Simulation summary

- LuScZr2O7 (Imma): GGA-PBE (remark: doubtful: it includes the strain energy of another functional's geometry) E_f -3.32 eV/atom
- SnGe2SiO8 (Pm): GGA-PBEsol minimum distance from Si to its nearest neighbors 1.770 Å, maximum first-shell bond length around silicon 1.863 Å
- NbPtAl2 (Pmc21): GGA-PBEsol density of electronic states g(E) within roughly 0.2 eV on either side of the Fermi level 0.544 states/eV per atom
- MgZnO2 (P-6m2), -2.25% (10-10) biaxial strain: PBE+U volume per atom 11.0 Å^3/atom
- Cu4SbAs (P4mm), +1% axial strain in the [100] direction: PET-OMAD-S (machine-learned potential) energy relative to the unstrained structure 0.444 meV/atom, uniaxial stress (+ tensile, − compressive) 0.992 GPa
- ZrCl, 2D sheet, biaxial in-plane strain ε = +0.8%: r²SCAN energy relative to the unstrained structure 1.003 meV/atom, average in-plane stress (tensile positive) 1.081 N/m
- SnCd6SeTe6 (Cm): GGA-PBEsol density of electronic states g(E) within roughly 0.4 eV on either side of the Fermi level 0.199 states/eV per atom
- RuSi2 (Fm-3m): PW91 volume per atom 15.4 Å^3/atom
- WMoS3Se (P3m1), -1.5% biaxial strain in the (0001) plane: MACE-MPA-0+D3(BJ) (machine-learned potential) energy relative to the unstrained structure 8.023 meV/atom, direction-averaged in-plane stress σ_ip (positive for tension) -4.807 GPa
- Hf4S5TeSe2 (Cm): PET-OMat-S (machine-learned potential) (remark: without LO-TO splitting) ω_max(Γ) 310 1/cm
- ScPb2TaO6 (Pmm2), +1% (001) biaxial strain: GGA-PBEsol (remark: doubtful) direction-averaged hole mass m_h (harmonic mean) 0.698 m₀
- MgMn2Se4 (Fd-3m): DFT-LDA computed bandgap energy 0.00 eV
- ZnS (P63mc), +0.8% (11-20) biaxial strain: GGA-PBEsol computed minimum vertical band gap 2.004 eV [measured: unstrained ZnS (β, F-43m): band gap 3.6 eV (0 K)]
- TaNbSb2 (Pc): GGA-PBEsol length of lattice vector a 5.232 Å, b-axis lattice constant 5.232 Å, c-axis lattice parameter 6.585 Å, crystallographic density D_x 10.39 g/cm^3, average nearest-neighbor distance 2.770 Å
- Si2GeSn (P-4m2), +2.4% (001) biaxial strain: DFT-LDA volume per atom 24.2 Å^3/atom
- ZrSi3O8 (R3m), at 1 GPa: WC computed bandgap energy 4.91 eV
- Mg3ZnS4 (Cm): SevenNet-l3i5 (machine-learned potential) volume per atom 22.4 Å^3/atom
- AgAuS (Cmcm): GGA-PBE (remark: doubtful: it relaxed to a cell whose proportions differ from the given one's by over 8%) E_f 0.02 eV/atom
- AgMg2GaSe4 (Pmn21), +1.2% biaxial strain in the (010) plane: r²SCAN CBM effective mass 0.18 m₀
- ScSbSeTe2, 2D sheet, uniaxial strain of -1% parallel to the shortest primitive vector: HSE (remark: doubtful: the k-points may have missed a band edge, or a crossing of bands) ionisation energy 6.20 eV
- Ba2ScNbO6 (P4/mmm): GGA-PBEsol bulk modulus K 156 GPa
- WMo2 (Fmmm), +2% axial strain in the [001] direction: GGA-PBEsol volume per atom 15.6 Å^3/atom
- MgAg (Pm-3m), at the lattice parameters of YAg: PET-OMat-S (machine-learned potential) (remark: without LO-TO splitting) ω_max(Γ) 91 1/cm
- GeSiCSn (P3m1): GGA-PBEsol E_f 0.51 eV/atom
- Sn2CSi5 (Cmm2), -2% axial strain in the [100] direction: GGA-PBEsol maximum first-shell bond length around carbon 1.964 Å, avg. transverse strain ε_T 0.659 %
- KAlSTe (Pmm2), at 1.5 GPa: PBE+D4 density of electronic states g(E) within roughly 0.2 eV on either side of the Fermi level 0.055 states/eV per atom
- MnMoB2 (I-4m2), on the lattice of WMoB2: GGA-PBEsol computed bandgap energy 0.00 eV
- NiPd2In (F-43m), at 4 gigapascals: GGA-PBEsol density of electronic states g(E) within roughly 0.2 eV on either side of the Fermi level 0.511 states/eV per atom, mean magnitude of the group velocity on the Fermi surface 5.216 10⁵ m/s
- KLaSn2O6 (P4/mmm), +1.5% biaxial strain parallel to (110), zero out-of-plane strain: DFT-LDA computed bandgap energy 1.36 eV
- TaCo2 (Fd-3m): GGA-PBEsol density of electronic states g(E) within roughly 0.2 eV on either side of the Fermi level 1.399 states/eV per atom, degree of spin polarisation around E_F -16.28 %, Hill shear modulus 139.4 GPa, VRH Young's modulus 357.1 GPa, second-order elastic constant C11 427.6 GPa, second-order elastic constant C12 193.5 GPa
- CoPtAl2 (Imm2): GGA-PBEsol (remark: doubtful: it includes the strain energy of another functional's geometry) E_f -0.74 eV/atom
- Mg4GeSiO8 (P3m1), +1.5% (10-10) biaxial strain: SevenNet-l3i5 (machine-learned potential) energy relative to the unstrained structure 3.651 meV/atom, direction-averaged in-plane stress σ_ip (positive for tension) 3.461 GPa